[r²SCAN] MoCrB2 (Amm2), ISPIN = 1: density = 7.55 g/cm³, cohesive energy = 5.80 eV/atom, states at Fermi level = 0.529 per eV per atom
[r²SCAN] Ca4Al2N (Cmmm): density = 2.27 g/cm³, energy above competing phases = -6 meV/atom, cohesive energy = 3.48 eV/atom, states at Fermi level = 0.29 per eV per atom
[revTPSS] AlZr4N3 (P63/mmc): density = 6.37 g/cm³, states at Fermi level = 0.24 per eV per atom
[r²SCAN] Ca3MoO6 (R3): density = 3.91 g/cm³, energy above competing phases = 28 meV/atom, cohesive energy = 5.81 eV/atom
[r2SCAN+rVV10] Ba3Sn4Bi (Cmcm): density = 6.48 g/cm³, energy above competing phases = 55 meV/atom, cohesive energy = 3.65 eV/atom, states at Fermi level = 0.45 per eV per atom
[r2SCAN+rVV10] RbAg2SbS4 (P3221): density = 4.36 g/cm³, energy above competing phases = 6 meV/atom, cohesive energy = 3.27 eV/atom
[r²SCAN] Mg8NbPd40Sb7 (I4/mmm): density = 9.51 g/cm³, energy above competing phases = 37 meV/atom, cohesive energy = 4.09 eV/atom, states at Fermi level = 0.25 per eV per atom
[r²SCAN] RhPt (R-3m): density = 17.05 g/cm³, energy above competing phases = 26 meV/atom, cohesive energy = 5.56 eV/atom, states at Fermi level = 1.64 per eV per atom